Calculated properties

TiTa2Nb2 (C2/m) by PBEsol (remark: without LO-TO splitting) → highest phonon wavenumber at q = 0 (without LO–TO splitting) 187 1/cm
L12 MnNi3 (Pm-3m), Cd substituting for Mn, 1 in 8 by r2SCAN → density of states within about 0.4 eV of the Fermi energy 0.701 states/eV per atom, spin polarisation of the electronic states near the Fermi level -31.69 %, cell spin magnetic moment 39.83 μ_B, highest spin moment of any atom 3.628 μ_B
Ba2SrCa (P4mm), Cs_Ba (next to 8 Ba, 4 Ca and 2 Sr), 1 out of 16 by BLYP → density of states within about 0.4 eV of the Fermi energy 1.163 states/eV per atom
TiAu2 (I4/mmm), (101) surface, 6.3 Å film by PET-OMat-S (machine-learned potential) → surface energy per unit area 1.68 J/m2
Ta2Nb2Ir5 (Immm) by r2SCAN+SOC (remark: doubtful: it includes the strain energy of another functional's geometry) → energy of mixing ΔE_mix (reference states: Ta4Ir5 and Nb4Ir5, both in space group I4/mmm) -1.995 meV/atom
YNbN2O(010) slab (Pmc2_1), 18.5 Å slab by HSE06 → IP 5.76 eV
thallium monotelluride (TlTe) (C2/c), In_Tl, 1 out of 16 by PBEsol → substitutional energy 0.17 eV
Mg2Pb2TeSSe2 (P-1) by LAK (remark: doubtful: it includes the strain energy of another functional's geometry) → ΔHf -0.85 eV atom⁻¹
Au8Sb, slab cut parallel to the (110) plane, roughly 13 angstroms thick by HSE06 → density of states within about 0.2 eV of the Fermi energy 0.305 states/eV per atom
ZrTa2Nb3 (P4/mmm) by r2SCAN → ΔHf 0.05 eV atom⁻¹
K4W2OCl10 (I4/mmm), Va_K^{0} (10-fold site), supercell of 34 atoms by r2SCAN+SOC → density of states within about 0.4 eV of the Fermi energy 0.521 states/eV per atom
CsLiTeCl6 (P312) by HSE03 → computed Eg (direct) 3.754 eV
LaAg8Cu4 (C2/m), Pt_Ag (14-fold site), 1 out of 16 by HSE06 → substitutional energy -0.79 eV
Y6ScAlN8 (P2/m), Va_Y^{0} (site 1 of 4), supercell of 32 atoms by DSH → computed largest energy gap near the Fermi level 0.571 eV, computed highest occupied to lowest unoccupied eigenvalue gap 0.000 eV, highest spin moment of any atom 0.557 μ_B
YIr2O6 (P-31m) by PBEsol (remark: not the ground state) → density of states within about 0.2 eV of the Fermi energy 0.512 states/eV per atom, spin polarisation of the electronic states near the Fermi level 7.73 %, shear modulus (VRH average) 49.78 GPa, Hill-averaged Young's modulus 135.5 GPa, C11 250.2 GPa, C12 170.8 GPa
Sn3Se3S (P2_1/m) by rVV10 → atomic volume 27.5 Å3/atom
Li3Ba3SbBi2 (P-62m) by WC → direction-averaged hole mass mh (harmonic mean) 0.155 m_e
Co3Ir3Cu2Al6 (Pm) by PBEsol → density of states within about 0.4 eV of the Fermi energy 0.758 states/eV per atom, spin polarisation of the electronic states near the Fermi level -13.24 %, highest spin moment of any atom 1.466 μ_B, energy of mixing ΔE_mix (reference states: Co3CuAl3 and Ir3CuAl3, both in space group R3m) -3.181 meV/atom
BaAg2BiP (P4/nmm), Au_Ag (4-fold site), 1 out of 16 by LDA (remark: doubtful: it includes the strain energy of another functional's geometry) → substitutional energy -0.07 eV
TiV2 (P63/mmc), (10-10) surface, 8.7 Å film by r2SCAN+D3(BJ) → density of states within about 0.2 eV of the Fermi energy 1.404 states/eV per atom
InGa3Al2P6(100) slab (C2), 17.6 Å slab by r2SCAN → surface energy per unit area 0.96 J/m2
InGaSTe (Pm), Va_S^{0} (next to 1 Ga and 2 In), 32-atom cell, μi = μi(pure element) by PBEsol → defect formation enthalpy ΔHf 2.22 eV
clinohedrite (CaH2ZnSiO5) by HSE06 → a-axis lattice constant 5.129 Å, b lattice parameter 15.96 Å, unit-cell edge length c 5.418 Å
Cd2Zn4S3Te3 (P3m1), Sb substituting for Cd (next to 3 S and 1 Te), 1 in 8 by MACE-MPA-0+D3(BJ) (machine-learned potential) → substitutional energy 1.91 eV
Au5CuBi (P4/mmm), Ag_Cu, 1 out of 4 by r2SCAN+rVV10 → density of states within about 0.4 eV of the Fermi energy 0.334 states/eV per atom
TlSnBr3 (R3c), Cd_Tl, 1 out of 6 by PBEsol → computed largest energy gap near the Fermi level 1.200 eV, computed highest occupied to lowest unoccupied eigenvalue gap 0.000 eV
monoclinic NbTe2 (C2/m), Na substituting for Nb (site 2 of 2), 1 in 9 by SOGGA (remark: doubtful: it includes the strain energy of another functional's geometry) → substitutional energy 1.79 eV
rutile titanium(IV) oxide(001) slab (P4_2/mnm), 7.4 Å slab by PBEsol+U (remark: doubtful: it includes the strain energy of another functional's geometry) → surface energy per unit area 1.84 J/m2; vs experiment: TiO2 (rutile, P42/mnm): mean surface energy 2.2 J/m² (anhydrous surface)
AcZn2VN4(100) slab (I-42m), 10.7 Å slab by SevenNet-0 (machine-learned potential) → surface energy per unit area 0.95 J/m2
In7GaTe2Se6 (P3m1), Va_In^{0} (site 6 of 7), 48-atom cell, μi = μi(pure element) by HSE06+D3(BJ) (remark: doubtful: it includes the strain energy of another functional's geometry) → defect formation enthalpy ΔHf 3.12 eV
Al5P4Sb (I-4) by HSE06 → atomic volume 22.0 Å3/atom
Tl3SCl (C2/m), In_Tl (next to 3 S), 1 out of 18 by HSE06 → computed largest energy gap near the Fermi level 0.384 eV, computed highest occupied to lowest unoccupied eigenvalue gap 0.384 eV